Simulation summary

We ran hybrid DFT (HSE06) on V_O + H near the interface of a-HfO₂ on a-SiO₂ (distance from interface 1 into the amorphous HfO₂: 2.0 Å) (remark: one site in one model; the glass itself may hold the carrier; includes a wider rearrangement of the stack; this method missed its lab check) and found that its (+1/-1) charge transition level above the VBM of amorphous HfO₂ is 4.71 eV and its (-1/-3) charge transition level above the VBM of amorphous HfO₂ is 4.93 eV.